* NbWMo4 (Cmmm): HISS volume 15.7 Å³ per atom
* K2O (potassium monoxide) (P42/mnm): DFT-LDA (remark: without LO-TO splitting) top optical phonon 300 cm⁻¹